| Formula | Space group | System | Theory | Remark | Result |
|---|---|---|---|---|---|
| amorphous SiO2 with 4.1 OH per nm² | - | O atom (in C2H7O3Si; bonded to H and Si; donating an H bond to O) of the adsorbed product of the step O-Si(OMe)3* + H2O → O-Si(OH)(OMe)2* + MeOH (earlier: Si(OMe)4 binds at O-H and loses OMe as MeOH), coverage 0.69 per nm² | PBEsol ΔSCF on r2SCAN+rVV10 geometries | not checked against measurements; one small patch, and a learned potential made the glass; the surface is metastable, as it has a lower form; the product may have lower forms | core-level O 1s binding-energy shift (relative to O bonded to 2 H in gaseous H2O) -1.94 eV |
| amorphous HfO2 on amorphous In2O3 | - | O atom (bonded to 4 In at 2.16 to 2.27 Å; 2.8 Å from the defect's centre; 4.8 Å into the amorphous In2O3 from the interface) at an O vacancy with added 2 F (charge 0; 5.5 Å into the amorphous In2O3 from the interface) in a stack | HSE06 ΔSCF | atoms' shifts narrowly missed their lab check; one small model of the interface; includes a wider rearrangement of the stack | core-level O 1s binding-energy shift (relative to the same atom without the defect) 0.23 eV |
| bare cubic TaN(100), distorted | - | O atom (bonded to 2 O) of intact adsorbed O3, coverage 0.65 per nm² | r2SCAN ΔSCF on r2SCAN+rVV10 geometries | not checked against measurements; the thin slab distorts; the surface is metastable, as it has a lower form; the slab is probably too thin, so it may be 0.4 eV off; at best metastable, as a reacted form is lower | core-level O 1s binding-energy shift (relative to O bonded to 2 O in gaseous O3, after adding the adsorbate-free surface's work function) -11.52 eV; initial-state part of the O 1s shift (relative to O bonded to 2 O in gaseous O3, after adding the adsorbate-free surface's work function) -6.15 eV; final-state (screening) part of the O 1s shift (relative to O bonded to 2 O in gaseous O3, after adding the adsorbate-free surface's work function) -5.37 eV |
| amorphous indium zinc oxide with an atomic In:Zn ratio of 2:1 | - | O atom (neighbours Zn at 2.00 Å (which has 4 O), In at 2.19 Å (6 O), In at 2.27 Å (6 O), In at 2.28 Å (6 O)), non-defective cell, melt-quench realization 6 | LAK ΔSCF on r2SCAN geometries | not checked against measurements; a learned potential made the glass | core-level O 1s binding-energy shift (relative to its element's mean in the defect-free film) 0.13 eV |
| Co(0001) (clean surface) | - | O atom (bonded to 3 Co of the surface) of the adsorbed product of the step OMe* → O* + CH3* (earlier: OMe is adsorbed alone), adsorbed at an areal density of 1.19/nm² | RPBE ΔSCF on r2SCAN+rVV10 geometries | not checked against measurements; the product may have lower forms | core-level O 1s binding-energy shift (relative to O bonded to H and C in gaseous MeOH, after adding the adsorbate-free surface's work function) -4.89 eV |
| amorphous In-Zn oxide (In:Zn = 1:1) | - | O atom (neighbours In at 2.10 Å (which has 6 O), In at 2.14 Å (5 O), In at 2.15 Å (6 O); 2.86 Å from the defect) at interstitial H (charge -1; as H on metal; nearest metals Zn at 1.6 Å, In at 1.9 Å, Zn at 2.2 Å, In at 3.2 Å and In at 3.2 Å) | r2SCAN ΔSCF | not checked against measurements; a learned potential made the glass; usually not the lowest form at this charge; without the cell's charged background, about 0.2 eV higher per unit of positive charge | core-level O 1s binding-energy shift (relative to its element's mean in the defect-free film) -0.40 eV |
| non-crystalline In–Ga–Zn oxide with [In]:[Ga]:[Zn] = 1:3:2 | - | hydroxyl's O at interstitial H (charge +1) | HSE06 ΔSCF on r2SCAN geometries | a learned potential made the glass; without the cell's charged background, about 0.2 eV higher per unit of positive charge; some sites include a lasting rearrangement of the glass | core-level O 1s binding-energy shift (relative to its element's mean in the defect-free film, mean over 35 sites) 1.45 eV; core-level O 1s binding-energy shift (relative to its element's mean in the defect-free film, lowest of 35 sites) 0.53 eV; core-level O 1s binding-energy shift (relative to its element's mean in the defect-free film, highest of 35 sites) 2.35 eV; core-level O 1s binding-energy shift (relative to its element's mean in the defect-free film, mean over the 3 sites where it's bonded to 2 Ga) 1.87 eV; core-level O 1s binding-energy shift (relative to its element's mean in the defect-free film, mean over the 5 sites where it's bonded to 1 Ga and 1 Zn) 1.40 eV; core-level O 1s binding-energy shift (relative to its element's mean in the defect-free film, mean over the 3 sites where it's bonded to 1 Ga and 2 Zn) 1.84 eV |
| ordered Hf0.5Zr0.5O2 | Pc | nitrogen–titanium defect pair (NO–TiHf), polar orthorhombic phase, Hf and Zr in alternate (001) planes, charge +1, on the O site with 2 Hf at 2.04 to 2.14 Å and 1 Zr at 2.17 Å, atom: O with 1 N at 1.51 Å, 1 Ti at 1.92 Å and 1 Zr at 2.24 Å, 1.5 Å from the defect | r2SCAN ΔSCF | such values missed their lab check | core-level O 1s binding-energy shift (relative to the same site in the perfect crystal) 1.98 eV; core-level O 1s binding-energy shift (relative to the mean over O's sites in the perfect crystal) 1.76 eV; initial-state part of the O 1s shift (relative to the same site in the perfect crystal) 2.20 eV; final-state (screening) part of the O 1s shift (relative to the same site in the perfect crystal) -0.22 eV |
| HfO2/SiO2 bilayer on (001)-oriented Si0.5Ge0.5 epitaxially strained to the Si lattice | - | O atom (bonded to 4 Hf at 2.09 to 2.49 Å; 4.8 Å into the amorphous HfO2 from the SiO2/HfO2 interface nearest the channel's lower face) in a stack | HSE06 ΔSCF | atoms' shifts narrowly missed their lab check; one small model of the interface; the alloy is an ordered stand-in; a final state kept from drawing electrons into an empty level; includes this model's interface dipole | core-level O 1s binding-energy shift (relative to the mean line inside the amorphous SiO2 on the channel's upper face) -0.80 eV |
| a-Al2O3 on a-InGa3Zn2O8 | - | O atom (bonded to 2 Al at 1.70 to 1.81 Å with an angle of 156°; 4.7 Å from the defect's centre; 3.7 Å into the amorphous Al2O3 from the other interface) at an O vacancy (charge 0; 5.2 Å into the amorphous Al2O3 from the interface) in a stack | HSE06 ΔSCF | atoms' shifts narrowly missed their lab check; one small model of the interface | core-level O 1s binding-energy shift (relative to the same atom without the defect) -0.02 eV |
| a-ZrO2 on a-Al2O3 | - | O atom (bonded to 3 Zr at 2.00 to 2.21 Å; 4.8 Å from the defect's centre; 2.4 Å into the amorphous ZrO2 from the interface) at interstitial H (charge -1; 4.0 Å into the amorphous ZrO2 from the interface) in a stack | PBEsol ΔSCF on HSE06 geometries | atoms' shifts narrowly missed their lab check; one small model of the interface; includes a wider rearrangement of the stack | core-level O 1s binding-energy shift (relative to the mean line inside the amorphous ZrO2 without the defect) 0.07 eV; initial-state part of the O 1s shift (relative to the mean line inside the amorphous ZrO2 without the defect) -0.03 eV; final-state (screening) part of the O 1s shift (relative to the mean line inside the amorphous ZrO2 without the defect) 0.10 eV |
| amorphous indium zinc oxide with an atomic In:Zn ratio of 1:2 | - | O atom (neighbours Zn at 1.93 Å (which has 4 O), Zn at 2.02 Å (4 O), In at 2.18 Å (6 O), In at 2.29 Å (4 O); 3.2 Å from the defect) at an O vacancy holding one H (charge -1; as H on metal; the missing O was bonded to 2 In and 2 Zn; nearest metals Zn at 1.9 Å, In at 2.1 Å, In at 2.3 Å, Zn at 2.7 Å and Zn at 3.2 Å) | r2SCAN ΔSCF | not checked against measurements; a learned potential made the glass; it may ionize in a larger cell; metals trap two of the electrons, and in HSE06 such forms are almost never as stable as charge +1; without the cell's charged background, about 0.2 eV higher per unit of positive charge | core-level O 1s binding-energy shift (relative to its element's mean in the defect-free film) -0.54 eV |
| hydroxylated wz-ZnO(0001) (5.6 μ-OH nm⁻²) | - | O atom (in C2H5O; bonded to C, and to 3 Zn of the surface) of the adsorbed product of the step OH* + EtOH → OEt* + H2O, adsorbed at an areal density of 0.92/nm² | r2SCAN ΔSCF on r2SCAN+rVV10 geometries | not checked against measurements; the slab has an unscreened polarization field; the product may have lower forms | core-level O 1s binding-energy shift (relative to O bonded to H and C in gaseous EtOH) -4.52 eV; initial-state part of the O 1s shift (relative to O bonded to H and C in gaseous EtOH) -1.56 eV; final-state (screening) part of the O 1s shift (relative to O bonded to H and C in gaseous EtOH) -2.96 eV |
| amorphous indium gallium oxide with an atomic In:Ga ratio of 1:2 | - | O atom (of a hydroxyl; neighbours Ga at 1.90 Å (which has 4 O), Ga at 1.94 Å (4 O); H at 0.979 Å; 0.98 Å from the defect) at interstitial H (charge +1; as a hydroxyl; nearest metals Ga at 2.4 Å, Ga at 2.4 Å, Ga at 3.0 Å, Ga at 3.1 Å and In at 3.4 Å) | r2SCAN ΔSCF | a learned potential made the glass; without the cell's charged background, about 0.2 eV higher per unit of positive charge | core-level O 1s binding-energy shift (relative to its element's mean in the defect-free film) 2.40 eV |
| amorphous Ga-Zn oxide (Ga:Zn = 1:5) | - | O atom (neighbours Ga at 1.89 Å (which has 4 O), Zn at 1.92 Å (3 O), Zn at 2.06 Å (4 O), Zn at 2.29 Å (4 O); 2.72 Å from the defect) at an O vacancy (charge +2; the missing O was bonded to 1 Ga and 3 Zn; nearest metals Zn at 2.0 Å, Zn at 2.4 Å, Zn at 2.6 Å, Ga at 2.6 Å and Zn at 3.0 Å) | r2SCAN ΔSCF | not checked against measurements; a learned potential made the glass; without the cell's charged background, about 0.2 eV higher per unit of positive charge | core-level O 1s binding-energy shift (relative to its element's mean in the defect-free film) 0.49 eV |
| amorphous Ga-Zn oxide (Ga:Zn = 1:2) | - | O atom (of a hydroxyl; neighbours Zn at 1.94 Å (which has 4 O), Zn at 2.05 Å (4 O), Zn at 2.25 Å (3 O); H at 0.969 Å; 0.97 Å from the defect) at interstitial H (charge -1; as a hydroxyl; nearest metals Zn at 2.3 Å, Zn at 2.4 Å, Zn at 2.4 Å, Zn at 2.7 Å and Ga at 2.9 Å) | LAK ΔSCF on r2SCAN geometries | a learned potential made the glass; it may ionize in a larger cell; metals trap two of the electrons, and in HSE06 such forms are almost never as stable as charge +1; includes a lasting rearrangement of the glass; without the cell's charged background, about 0.2 eV higher per unit of positive charge | core-level O 1s binding-energy shift (relative to its element's mean in the defect-free film) 1.46 eV |